Simulation summary

bixbyite In2O3 (space group Ia-3), Al on In's site next to Al on In's site, charge +1, spin 1/2, on the In site with 6 O at a mean 2.18 Å and the In site with 6 O at a mean 2.19 Å, about C1 symmetry, nucleus: In with 6 O at 2.13 to 2.25 Å, 3.88 Å from the atom with the most spin by DD-PBE0 on HSE06 geometries → quadrupolar coupling constant C_Q of ¹¹⁵In -94.3 MHz, N↑ − N↓ in the atom's Voronoi cell 0.000 electrons
InGaZnO4 (space group P2/m), W on In's site, Ga and Zn ordered in rows, charge +2, spin 1/2, on the In site with 6 O at a mean 2.19 Å, about Ci symmetry, nucleus: In with 6 O at 2.13 to 2.29 Å, 3.35 Å from the atom with the most spin, mean of 2 alike by PBEsol on HSE06 geometries (remark: sensitive to the k-mesh) → quadrupolar coupling constant C_Q of ¹¹⁵In 157 MHz, N↑ − N↓ in the atom's Voronoi cell 0.025 electrons